{"compound": "baddeleyite (zirconium(IV) oxide)", "system": "Ge–Mg complex (Ge(Zr)–Mg(Zr)), charge -1, spin 1/2, about C1 symmetry, nucleus: Zr with 7 O at 2.01 to 2.33 Å, 2.16 Å from the atom with the most spin", "method": "PBEsol on HSE06 geometries", "remark": "this charge is never the stable one; the isotropic part lacks core polarization", "axial hyperfine parameter b of ⁹¹Zr (defined by A∥ = a + 2b) [MHz]": -0.67}